Computed values

Within DFT (r2SCAN), a neutral interstitial Xe atom in Ti₃HfO₈ (C222) (36 atoms per supercell) is found to have a maximum displacement of a host atom from its unrelaxed position of 1.489 Å. Within DFT (PBE), a neutral Cd interstitial in Cd7S5Se2 (R3m) (42-atom cell) is found to have a maximum displacement of a host atom from its unrelaxed position of 0.419 Å. Within DFT (r2SCAN), a neutral native S interstitial in CdMgS₂ (I4̄2d) (32 atoms per supercell) is found to have a maximum displacement of a host atom from its unrelaxed position of 1.050 Å. A neutral interstitial H atom in ZrHfSe₄ (P3̄m1) (24 atoms per supercell) was studied in PBE+D3(BJ), where its maximum displacement of a host atom from its unrelaxed position equals 0.198 Å. A neutral interstitial O atom in W₂NbTaSe₈ (Pmm2) (24 atoms per supercell) was studied in PBE+D3(BJ), where its maximum displacement of a host atom from its unrelaxed position equals 0.573 Å. Within DFT (r2SCAN), a neutral interstitial H atom in SnGe₄ (C2/m) (30 atoms per supercell) is found to have a maximum displacement of a host atom from its unrelaxed position of 0.545 Å. A neutral native W interstitial in VW₃S₈ (Pmm2) (24 atoms per supercell) was studied in PBE+D3(BJ) (remark: doubtful: the cells may differ in a second way, such as a distortion that only some of them made, so their differences needn't come from the stated change), where its maximum displacement of a host atom from its unrelaxed position equals 0.942 Å. A neutral interstitial Cu atom in wurtzite MgSe (P6₃mc) (36 atoms per supercell) was studied in DFT (PBEsol), where its maximum displacement of a host atom from its unrelaxed position equals 0.183 Å.